DFT results

stannite CZGS, C substituting for Zn, 1/5 substitution by r²SCAN -> lattice parameter a 5.303 Å, length of lattice vector c 10.35 Å, average distance from the impurity site to the 4 nearest atoms 1.910 Å, relative variation of the volume per atom -1.740 %
Cl2La2Pb (#164), neutral Cl interstitial, 30-atom supercell, referenced to the pure elements by MACE-MPA-0+D3(BJ) (machine-learned potential) -> formation enthalpy -2.54 eV
Ba2Pt3PdZn4 (P-4m2), neutral H interstitial, 30-atom cell by r2SCAN+SOC -> density of states within about 0.4 eV of the Fermi energy 0.331 states/eV per atom
Au8Mg2Pd (#12) by EAM (force field) -> mean atomic volume 17.3 A^3/atom
Te3Ti2 (#148), P substituting for Te, 1/18 substitution by PET-OMAD-S (machine-learned potential) -> ΔE_sub 0.01 eV
C2Hf4Si (#11), Ge substituting for C, 1/8 substitution by r2SCAN+SOC (remark: doubtful: it includes the strain energy of another functional's geometry) -> ΔE_sub 2.51 eV
T′-lanthanum copper oxide, Pd substituting for Cu, 1/5 substitution by r²SCAN -> lattice parameter a 4.004 Å, length of lattice vector c 12.62 Å, average distance from the impurity site to the 4 nearest atoms 2.081 Å, relative variation of the volume per atom 0.649 %
MgSe2Te2Zn3 (#8), P substituting for Te (next to 2 Mg and 2 Zn), 12.5% P doping by r²SCAN -> computed maximum bandgap in the neighbourhood of the Fermi energy 1.032 eV, computed ε(lowest unoccupied) − ε(highest occupied) 0.000 eV
In2NiTe4 (#82), Fe substituting for Ni, 1/5 substitution by r2SCAN+rVV10 (remark: doubtful: it includes the strain energy of another functional's geometry) -> ΔE_sub -1.19 eV
In3GaSe3S (Pm) by r2SCAN+D3(BJ) -> ΔHf -0.68 eV/atom
AlAu8Pd2 (#2), neutral vacancy on the Pd sublattice, supercell of 33 atoms by GGA-PBEsol -> density of states within about 0.4 eV of the Fermi energy 0.364 states/eV per atom
CeCuOS (#129), neutral vacancy on the O sublattice, supercell of 32 atoms by vdW-DF2 -> total spin moment ms of the cell 7.996 μ_B, maximum local spin moment 0.934 μ_B
Cd5Hg2Te7 (#8), Se substituting for Te (site 3 of 7), 1/21 substitution by GGA-PBEsol -> ΔE_sub -0.23 eV
Sc3AlO6 (Cmc21), N substituting for O (site 2 of 4), 1 in 24 by HSE -> computed maximum bandgap in the neighbourhood of the Fermi energy 2.738 eV, computed ε(lowest unoccupied) − ε(highest occupied) 2.735 eV, total spin moment ms of the cell 1 μ_B, maximum local spin moment 0.516 μ_B
AgCa2O8Rh3 (#160) by r²SCAN -> lattice parameter a 6.264 Å, length of lattice vector c 15.92 Å
CsGaP (Immm), neutral H interstitial, 30-atom cell by HSE -> density of states within about 0.4 eV of the Fermi energy 0.118 states/eV per atom